At the rev-vdW-DF2 level, NbWTe4 (P-6m2) shows a lattice parameter along the a axis of 3.601 Å, a cell length c of 13.89 Å, a ρ_calc of 8.382 g/cm^3, an avg. NN distance rNN of 2.770 Å, a min. Te–1NN distance of 2.748 Å and a first-shell Te bond distance (max.) of 2.793 Å. According to r²SCAN+D3(BJ), PtPdTe2S2 (Pm) (+1.6% biaxial strain in the (001) plane) has a lattice parameter along the a axis of 4.930 Å, a lattice parameter b of 3.876 Å, a cell length c of 6.560 Å, a ρ_calc of 8.225 g/cm^3, an avg. NN distance rNN of 2.528 Å and a min. S–1NN distance of 2.454 Å.